First-principles data

1. hydroxylated (111) surface of bixbyite-type Y2O3 with a bridging OH coverage of 3.1 nm⁻², O atom (in C2H3O2; bonded to C, and to Y of the surface) of reacted acetic acid (split into C2H3O2 (on Y) and H (on O)), adsorption density 0.52 nm⁻²: r2SCAN+rVV10 (remark: other products may be lower) oxygen–carbon bond length 1.25 Å, adsorbate–substrate bond distance d(O–Y) 2.39 Å, z − z(top heavy atom of the adsorbate-free surface) 0.8 Å
2. bare Pd(111), O atom (bonded to C, and to Pd of the surface) of intact adsorbed Mo(CO)6, coverage 0.95 per nm²: r2SCAN+rVV10 (remark: at best metastable, as a reacted form is lower) oxygen–carbon bond length 1.20 Å, adsorbate–substrate bond distance d(O–Pd) 2.34 Å, z − z(top heavy atom of the adsorbate-free surface) 2.1 Å